First-principles data

At the r²SCAN level, Ga5TlPt6 [P-62m] shows a net spin moment of 0.00 μ_B/atom.